Calculated properties

optPBE-vdW predicts that the (100) surface of Ni7GaP2 (space group I4/mmm) (7.2 Å film) has a work function of 4.8 eV. PET-OMat-S (machine-learned potential) gives NiRu8 (space group I4/mmm) an elastic stiffness constant C44 of 216.4 GPa, a largest normal-mode wavenumber at the simulation cell's Brillouin-zone center of 236.8 cm-1, a Poisson's ratio (Voigt–Reuss–Hill average) of 0.256, an isotropic aggregate VP of 6.445 km s⁻¹, a transverse wave speed cT in a polycrystalline solid of 3.690 km s⁻¹ and an elastic-constant Debye temperature TD of 512.2 K. r2SCAN predicts that the (100) monoclinic NbPt₄Pd₂ surface (space group C2/m) (8.7 Å thick) has a work function of 4.8 eV. PBEsol gives a neutral C interstitial in Sn5Ge6C (space group Cm) (36-atom cell) a density of electronic states g(E) within roughly 0.4 eV on either side of the Fermi level of 0.145 states/eV per atom.